We ran GGA-PBE on a (100) film of RbAuS (about 10 Å thick) and found that its electron affinity is 2.2 eV.